Simulation summary

When Co<sub>2</sub>NiPtSi<sub>8</sub> [No. 139] is calculated with PBEsol, the ΔH<sub>f</sub> is -0.55 eV atom⁻¹.

When the (110) zinc-blende SnGe surface (4.4 Å film, hydrogen-capped) is calculated with PBE, the slab thickness between the outermost non-H nuclei is 2.124 angstrom and the smallest separation between two non-hydrogen atoms is 2.642 angstrom.

We ran PBEsol on a zinc-for-aluminum substitution in triiron aluminide [No. 225] (1 in 8) and found that its total magnetic moment per cell is 46.89 μB and its largest local magnetic moment (spin contribution) is 2.296 μB.

We ran PBEsol on the (110) MnFe<sub>2</sub>Co surface [No. 99] (7.9 Å film) and found that its surface energy is 2.91 J m⁻².

When TaNbMo2Al12 [Pmmm] is calculated with r2SCAN, the lattice parameter a is 3.791 angstrom, the lattice parameter b is 7.664 angstrom and the unit-cell parameter c is 8.410 angstrom.

We ran r2SCAN on a neutral vacancy on the tantalum sublattice in alpha-CTa<sub>2</sub> (27-atom cell, C-rich) (remark: doubtful: it includes the strain energy of another functional's geometry) and found that its energy of formation is 4.38 eV.

When the (11-20) Sc<sub>3</sub>InN<sub>4</sub> surface [No. 166] (8.0 Å film) is calculated with PBEsol, the surface energy is 2.57 J m⁻².

We ran PBEsol on a fluorine-for-oxygen substitution (site 1 of 4) in Li<sub>2</sub>SrNb<sub>2</sub>O<sub>7</sub> [No. 63] (1 in 14) (remark: doubtful) and found that its total magnetic moment per cell is 0.248 μB and its largest local magnetic moment (spin contribution) is 0.098 μB.

When neutral zinc on the sulfur site (next to 3 Cd and 1 Zn) in CdZnS<sub>2</sub> [No. 160] (28-atom cell, from the pure elements) is calculated with PBEsol, the energy of formation is 3.94 eV.

When TiTaSi<sub>2</sub> [No. 187] is calculated with PET-OMAD-S (machine-learned potential), the volume per atom is 15.1 Å³ per atom.

When W<sub>2</sub>Mo [No. 12] is calculated with r2SCAN, the D(E) averaged from about 0.2 eV below to about 0.2 eV above E<sub>F</sub> is 0.453 states/eV per atom.

When a 2D form of MoReS<sub>4</sub> [No. 12] (2 layers) is calculated with PBE+D3(BJ), the electron work function is 4.39 eV.